Simulation summary

crystal, system, theory, remark, result
reaction Si2H6* → 2 SiH3* on Rh(111) precovered with 2.5 Me-amd per nm², "1.57 nm² cell, Me-amd: N,N'-dimethylacetamidinate", optB88-vdW//rev-vdW-DF2, "the same calculation in rev-vdW-DF2 missed its lab check on clean surfaces' barriers; the path may rise further; only an estimate, as no saddle converged; further bonds break past the saddle", energy of the transition state relative to the gas-phase reactant -0.35 eV
an extra Y atom in amorphous Ta50Si20N30, "relaxed from the largest voids, mean over sites", DFT (r2SCAN), a learned potential made the glass, Bader charge of Y (at rest) 1.66 e; Bader volume of Y (at rest) 13.3 Å³; magnetic moment of Y (at rest) 0 μB; distance from Y to its nearest atom (at rest) 2.30 Å